Task: estimate the DFT (r2SCAN) result for Si3As4 in No. 159 (-3.6% biaxial strain in the (0001) plane).
Answer: mean in-plane stress, positive in tension -4.635 GPa

Q: What does DFT-PBEsol give for IrCo2Cu2Al10 in No. 99 (+3% biaxial strain in the (001) plane, other dimensions held) (remark: doubtful)?
A: The mean in-plane stress, positive in tension is 6.662 GPa.

Q: What does DFT (r2SCAN) give for cubic Laves phase Au2Pb (-2% biaxial strain in the (001) plane)?
A: The mean in-plane stress, positive in tension is -1.863 GPa.

Task: estimate the DFT-PBE result for Ba2PbSnO6 in No. 123 (+3% biaxial strain in the (001) plane).
Answer: mean in-plane stress, positive in tension 6.289 GPa

Task: estimate the DFT-PBEsol result for orthorhombic strontium hafnate in No. 62 (+2.4% biaxial strain in the (001) plane).
Answer: mean in-plane stress, positive in tension 6.602 GPa

Q: What does BLYP give for Sn2GeSeTe2 in No. 164 (+1.6% biaxial strain in the (0001) plane, other dimensions held)?
A: The mean in-plane stress, positive in tension is 1.309 GPa.

Task: estimate the DFT-PBEsol result for WTeMo2O12 in No. 8 (-1.5% biaxial strain in the (001) plane, other dimensions held).
Answer: mean in-plane stress, positive in tension -7.317 GPa

Q: What does DFT-PBE give for alpha-silicon nitride (+3% biaxial strain in the (0001) plane)?
A: The mean in-plane stress, positive in tension is 13.37 GPa.

Q: What does DFT-PBE give for Re2MoO9 in No. 123 (+2.4% biaxial strain in the (001) plane, other dimensions held)?
A: The mean in-plane stress, positive in tension is 13.28 GPa.

Q: What does DFT (LDA) give for Na2CaSnO4 in C2/m (-1.6% biaxial strain in the (010) plane)?
A: The mean in-plane stress, positive in tension is -3.036 GPa.

Q: What does DFT-PBE give for Ge5SiN8 in R-3m (+2.25% biaxial strain in the (11-20) plane, other dimensions held)?
A: The mean in-plane stress, positive in tension is 11.98 GPa.

Q: What does DFT (r2SCAN) give for In3Sb in No. 25 (-2.4% biaxial strain in the (100) plane)?
A: The mean in-plane stress, positive in tension is -1.642 GPa.

Q: What does GFN1-xTB (tight binding) give for Ag3AuI4 in No. 156 (-0.5% biaxial strain in the (0001) plane) (remark: doubtful: it relaxed to a cell whose proportions differ from the given one's by over 8%)?
A: The mean in-plane stress, positive in tension is -0.898 GPa.

Task: estimate the DFT-PBEsol result for ordered Cd0.5Zn0.5SnO3 in No. 146 (-2.25% biaxial strain in the (10-10) plane, other dimensions held).
Answer: mean in-plane stress, positive in tension -8.104 GPa

Task: estimate the DFT (LDA) result for Ga3AsSb2 in No. 119 (-1.5% biaxial strain in the (001) plane).
Answer: mean in-plane stress, positive in tension -1.579 GPa

Q: What does DFT (LDA) give for Ru2PS2Br in P21 (+2.25% biaxial strain in the (001) plane)?
A: The mean in-plane stress, positive in tension is 7.946 GPa.

Q: What does DFT (LDA) give for Sn5SiGe6 in No. 156 (-3% biaxial strain in the (11-20) plane)?
A: The mean in-plane stress, positive in tension is -3.994 GPa.

Task: estimate the DFT-PBE result for orthorhombic SrCuO2 (-1% biaxial strain in the (001) plane) (remark: doubtful).
Answer: mean in-plane stress, positive in tension -1.861 GPa

Task: estimate the DFT (r2SCAN) result for ordered Ta0.2Nb0.8N in No. 187 (+2.4% biaxial strain in the (11-20) plane, other dimensions held).
Answer: mean in-plane stress, positive in tension 18.47 GPa

Task: estimate the PBE+D3(BJ) result for CdPTe3 in No. 12 (-4.5% biaxial strain in the (001) plane, other dimensions held).
Answer: mean in-plane stress, positive in tension -4.347 GPa

Task: estimate the DFT-PBE result for alpha-quartz silicon dioxide in No. 154 (+3% biaxial strain in the (0001) plane, other dimensions held) (remark: doubtful).
Answer: mean in-plane stress, positive in tension 2.733 GPa

Q: What does DFT-PBEsol give for Na3Cu5O4 in No. 8 (-2.4% biaxial strain in the (001) plane) (remark: doubtful)?
A: The mean in-plane stress, positive in tension is -1.788 GPa.

Task: estimate the DFT (r2SCAN) result for W2Si3C5 in No. 119 (-3% biaxial strain in the (001) plane).
Answer: mean in-plane stress, positive in tension -12.10 GPa

Task: estimate the DFT-PBEsol result for beta-Ge3N4 in P63/m (+2.4% biaxial strain in the (0001) plane, other dimensions held).
Answer: mean in-plane stress, positive in tension 10.04 GPa